Simulation summary

With r2SCAN, we obtain for Co-B metallic glass (29 at.% B, balance Co) (remark: a learned potential made the glass; this method failed its lab check) a phonon thermal conductivity at 300 K of 0.90 W/mK. Calculations on Fe-Co-B metallic glass (34 at.% Co and 11 at.% B, balance Fe) with r2SCAN (remark: a learned potential made the glass; this method failed its lab check) yield a phonon thermal conductivity at 300 K of 0.96 W/mK. Calculations on Fe-B-Hf metallic glass (32 at.% B and 9 at.% Hf, balance Fe) with r2SCAN (remark: a learned potential made the glass; this method failed its lab check) yield a phonon thermal conductivity at 300 K of 0.66 W/mK. With r2SCAN, we obtain for Co-P-Ge-Zr metallic glass (19 at.% P, 14 at.% Ge and 11 at.% Zr, balance Co) (remark: a learned potential made the glass; this method failed its lab check) a phonon thermal conductivity at 300 K of 0.71 W/mK. With r2SCAN, we obtain for Co-Fe-Y-B metallic glass (11 at.% Fe, 10 at.% Y and 5 at.% B, balance Co) (remark: a learned potential made the glass; this method failed its lab check) a phonon thermal conductivity at 300 K of 0.77 W/mK. With r2SCAN, we obtain for Fe8CoB metallic glass (remark: a learned potential made the glass; this method failed its lab check) a phonon thermal conductivity at 300 K of 0.97 W/mK. Calculations on amorphous Co83Nb6Ta6Zr5 with r2SCAN (remark: a learned potential made the glass; this method failed its lab check) yield a phonon thermal conductivity at 300 K of 0.79 W/mK. With r2SCAN, we obtain for Fe-B-Co metallic glass (32 at.% B and 24 at.% Co, balance Fe) (remark: a learned potential made the glass; this method failed its lab check) a phonon thermal conductivity at 300 K of 0.88 W/mK. Calculations on Co-Zr-Y-Fe metallic glass (14 at.% Zr, 12 at.% Y and 11 at.% Fe, balance Co) with r2SCAN (remark: a learned potential made the glass; this method failed its lab check) yield a phonon thermal conductivity at 300 K of 0.71 W/mK. With r2SCAN, we obtain for Mo-Co metallic glass (23 at.% Co, balance Mo) (remark: a learned potential made the glass; some cells are partly ordered; this method failed its lab check) a phonon thermal conductivity at 300 K of 0.82 W/mK. Calculations on Co-Zr-Ta metallic glass (10 at.% Zr and 7 at.% Ta, balance Co) with r2SCAN (remark: a learned potential made the glass; some cells are partly ordered; this method failed its lab check) yield a phonon thermal conductivity at 300 K of 0.79 W/mK. With r2SCAN, we obtain for Fe-Cr-B metallic glass (20 at.% Cr and 18 at.% B, balance Fe) (remark: a learned potential made the glass; this method failed its lab check) a phonon thermal conductivity at 300 K of 0.93 W/mK.